SnZr$_{2}$SiO$_{8}$ (space group Imm2, no. 44), on the lattice of Ge2SnSiO8 by DFT-PBEsol => calculated direct band gap 3.158 eV
BaLaSe2F (space group P4/nmm) by LDA (VWN) => calculated direct band gap 0.269 eV
C$_{7}$H$_{6}$FN$_{3}$O$_{4}$S$_{2}$ (space group P1, no. 1) by HSE06+D3(BJ) => calculated direct band gap 4.706 eV
C$_{12}$H$_{14}$N$_{4}$O$_{6}$Hg (space group P$\bar{1}$, no. 2) by HSE06+D3(BJ) => calculated direct band gap 3.737 eV
HfTi3O8 (space group P422), on the lattice of HfZr3O8 by DD-PBE0+SOC => calculated direct band gap 3.083 eV, median optical excitation energy 6.772 eV
ZrPtSnSe6 (space group P3m1) by DFT-HSE06 => calculated direct band gap 1.243 eV
lithium metatantalate (space group P4/mbm, no. 127) by GW (G₀W₀@PBE) => calculated direct band gap 3.946 eV; vs measured: LiTaO3 (R3c): smallest direct gap 4.9 eV (298 K)
PbGeTeO$_{6}$ (space group P312, no. 149) by DD-RSH-CAM => calculated direct band gap 4.905 eV
MgCuRbS$_{2}$ (space group Cmme, no. 67) by DFT-PBEsol => calculated direct band gap 2.188 eV
C18H12Br4 (space group P-1), +2.4% biaxial strain in the (001) plane, other dimensions held by M06-HF => calculated direct band gap 6.781 eV
AgKC$_{2}$N$_{2}$ (space group R$\bar{3}$m, no. 166) by RS-DDH => calculated direct band gap 6.609 eV, median optical excitation energy 12.14 eV
InAl3AsSb3 (space group P3m1) by DFT-HSE06 => calculated direct band gap 0.919 eV